Formula, Space group, Case, Theory, Result
AlAsInP, #160, +3% equibiaxial strain in (0001), GFN1-xTB (tight binding), "energy relative to the unstrained cell 14.83 meV/atom; mean in-plane stress, positive in tension 3.216 GPa"
Y4AsBiSb2, Cmmm, "-3.6% biaxial strain in the (001) plane, other dimensions held", MACE-MPA-0 (machine-learned potential), "energy relative to the unstrained cell 36.37 meV/atom; mean in-plane stress, positive in tension -6.072 GPa"
SrLa2S2F4, I4/mmm, -0.5% biaxial strain in the (001) plane, PBEsol, "energy relative to the unstrained cell 0.428 meV/atom; mean in-plane stress, positive in tension -0.785 GPa"
CaF2, #225, -0.75% [110] uniaxial strain, PBEsol, "energy relative to the unstrained cell 0.229 meV/atom; uniaxial stress, positive in tension -0.737 GPa"
InN3ScY, #44, -1% equibiaxial strain in (001), PET-OMat-S (machine-learned potential), "energy relative to the unstrained cell 2.918 meV/atom; mean in-plane stress, positive in tension -3.591 GPa"
CuFr5O2Po, #123, +1% [110] uniaxial strain, r2SCAN+rVV10, "energy relative to the unstrained cell 0.282 meV/atom; uniaxial stress, positive in tension 0.217 GPa"
BaCa2O6Se, #148, +2% equibiaxial strain in (0001), r2SCAN, "energy relative to the unstrained cell 8.229 meV/atom; mean in-plane stress, positive in tension 4.463 GPa"
As3In7P2Sb2, #160, -2.25% axial strain along [1-100] at fixed cross-section, HSE06, "energy relative to the unstrained cell 4.923 meV/atom; uniaxial stress, positive in tension -2.373 GPa"